Computed values

According to r2SCAN, Ta$_8$N$_{13}$ (#38) has a calculated electronic band gap of 0.00 eV.
At the r2SCAN level, Cr$_2$GeC (chromium germanium carbide) (#59) shows a calculated electronic band gap of 0.00 eV. In experiments on Cr2GeC (Cr2AlC type, P63/mmc), the band gap is 0 eV (a metal, no gap).